DFT results

A N-for-O substitution (NO) (site 1 of 4) in La3ScO6 (space group Cmc21, #36) (1 out of 24) was studied in r2SCAN meta-GGA, where its substitution energy equals 5.64 eV.